Computed values

Within SevenNet-0 (machine-learned potential), Au2AgIn (I-4m2) is found to have a lowest optical phonon at the zone centre (negative if imaginary) of 47.96 cm⁻¹. Within PBEsol, BaSn2 (Fd-3m) (remark: doubtful) is found to have a density of states within about 0.2 eV of the Fermi level of 0.568 states/eV per atom.